Compound & Symmetry & Functional & Magnetization M [μB per atom] \\
\hline
CoThI$_{4}$Br$_{2}$ & No. 12 & r2SCAN+U & 0.00 \\
(PCl$_{4}$)(Cl$_{2}$)(BrCl$_{2}$) & No. 1 & r2SCAN+D4 & 0.00 \\
TlTaF$_{6}$ & No. 166 & DFT (PBE) & 0.00 \\
Li$_{2}$CuAs & No. 216 & DFT (PBE) & 0.00 \\
ordered Mg$_{1.5}$Zn$_{1.5}$Sb$_{2}$ & No. 156 & r2SCAN meta-GGA & 0.00 \\
Li$_{4}$Ni$_{3}$Mn$_{3}$O$_{10}$ & No. 2 & r2SCAN+rVV10 & 0.00 \\
PdPtI$_{4}$ & No. 15 & optB86b-vdW & 0.00 \\
KPt$_{2}$S$_{3}$ & No. 166 & r2SCAN meta-GGA & 0.00 \\